Calculated properties

Task: estimate the r2SCAN result for LaZrScSi (Amm2) (1 + 1 superlattice).
Answer: mean bond length at the Sc site for 10-fold coordination 3.124 Å